Calculated properties

Formula & Space group & Case & Method & Remark & Result \\
\hline
Al-doped wurtzite Ga$_{0.75}$Sc$_{0.25}$N with Al on 8.33% of cation sites & - & zero stress, single Ga$_{32}$Sc$_{12}$Al$_4$N$_{48}$ SQS, monodomain state & r²SCAN+rVV10 & not checked against measurements & second-order elastic constant C11 305 GPa; second-order elastic constant C12 143 GPa; second-order elastic constant C13 122 GPa; second-order elastic constant C33 267 GPa; second-order elastic constant C44 83 GPa \\
gas-phase dissociative ionization e⁻ + GeCl3(OiPr) → GeCl3 + OiPr⁺ (rearranged) + 2 e⁻ & - & - & B2GP-PLYP-D3(BJ)//ωB97X-D3(BJ) & not checked against measurements & thermochemical threshold at 0 K 9.42 eV \\
InAl7N8 & Cm & Zn on Al's site, an ordered alloy, on the 4b site with 4 N neighbours at a mean 1.90 Å & DD-RSH-CAM & a lower state may be missing; a further charge may be stable; this method missed its lab check & highest stable charge state 1 e; minimum stable charge q$_{min}$ -1 e \\
adsorption layer of NH$_2$ on the (021) facet of TiSi$_2$ (C49 phase, silicon termination, cell edges a < c < b) & - & surface cell area 1.36 nm² & RPBE//rev-vdW-DF2 & not checked against measurements & E$_{form}$ per adsorbate (mean, 0.7 nm⁻², reference states NH$_3$(g), H$_2$(g)) -0.89 eV; E$_{form}$ per adsorbate (mean, 3.7 nm⁻², reference states NH$_3$(g), H$_2$(g)) -0.53 eV; E$_{form}$ per adsorbate (mean, 5.2 nm⁻², reference states NH$_3$(g), H$_2$(g)) -0.43 eV; E$_{form}$ per adsorbate (mean, 7.4 nm⁻², reference states NH$_3$(g), H$_2$(g)) -0.32 eV \\